Computed values

Task: estimate the r2SCAN on HSE06 geometries result for hydrogen in an interstitial position complexed with scandium incorporated on the aluminum sublattice in aluminum nitride (charge 0, spin 1/2, about Cs symmetry, nucleus: Al with 4 N at 1.87 to 1.89 Å, 3.98 Å from the atom with the most spin) (remark: this charge is never the stable one; the isotropic part lacks core polarization).
Answer: isotropic ²⁷Al hyperfine coupling a 26.5 MHz and axial ²⁷Al hyperfine coupling b (A∥ = a + 2b) 2.61 MHz

Q: What does PBEsol on HSE06 geometries give for zirconium incorporated on the aluminum sublattice complexed with chlorine incorporated on the oxygen sublattice in α-alumina (R-3c) (charge +1, spin 1/2, about C1 symmetry, nucleus: Al with 6 O at 1.80 to 1.99 Å, 3.18 Å from the atom with the most spin) (remark: the isotropic part lacks core polarization)?
A: The isotropic ²⁷Al hyperfine coupling a is 17.5 MHz and the axial ²⁷Al hyperfine coupling b (A∥ = a + 2b) is 0.78 MHz.